Compound & Space group & Case & Theory & Remark & Energy relative to the P-1 order [meV/atom] \\
\hline
ordered Sn$_{0.25}$Si$_{0.25}$Ge$_{0.5}$O$_{2}$ & No. 12 & C2/m order with 67% unlike pairs & RPBE & doubtful: it includes the strain energy of another functional's geometry & -15.15 \\